LDA (VWN) predicts that In<sub>3</sub>Sb<sub>2</sub> [P-3m1] has a density of states within about 0.2 eV of the Fermi level of 0.356 states/eV per atom.

r2SCAN-L gives ordered Ti<sub>0.5</sub>Hf<sub>0.5</sub>CuGe<sub>2</sub> [P4mm] a density of states within about 0.2 eV of the Fermi level of 0.452 states/eV per atom.

r2SCAN+rVV10 predicts that CoNiW<sub>2</sub>As<sub>4</sub> [P-3m1] has a density of states within about 0.2 eV of the Fermi level of 0.345 states/eV per atom.

mBEEF predicts that Ca<sub>2</sub>Ru [Fm-3m] has a density of states within about 0.2 eV of the Fermi level of 0.884 states/eV per atom and a mean Fermi velocity of 2.086 10⁵ m/s.

HSE06 predicts that LaYSeS [R3m] has a density of states within about 0.2 eV of the Fermi level of 0.321 states/eV per atom and a mean Fermi velocity of 5.560 10⁵ m/s.

WC predicts that CoNi<sub>2</sub>Cu [P4/mmm] (same cell size and shape as CoPt<sub>2</sub>Cu) has a density of states within about 0.2 eV of the Fermi level of 1.066 states/eV per atom, a mean Fermi velocity of 2.797 10⁵ m/s, a spin polarisation near the Fermi level of -66.42 % and a largest spin moment on one atom of 1.895 μB.

GGA-PBEsol predicts that LaNb<sub>2</sub>Ru<sub>3</sub> [P4/mmm] (+2.4% (100) biaxial strain) has a density of states within about 0.2 eV of the Fermi level of 0.708 states/eV per atom, an energy relative to the unstrained cell of 20.86 meV/atom and a mean in-plane stress, positive in tension of 7.596 GPa.

HSE06 predicts that Ru<sub>2</sub>Co<sub>2</sub>Ni [P2/m] (-3% (001) biaxial strain) has a density of states within about 0.2 eV of the Fermi level of 0.435 states/eV per atom, a spin polarisation near the Fermi level of -0.87 % and a largest spin moment on one atom of 2.219 μB.